DFT results

crystal	space group	method	compression modulus [GPa]
Zn2SnSe4	I-42m, #121	r²SCAN	37